compound & space group & theory & volume [Å³ per atom] \\
\hline
Nb$_{3}$SiB & Cmcm, orthorhombic & r²SCAN & 14.9 \\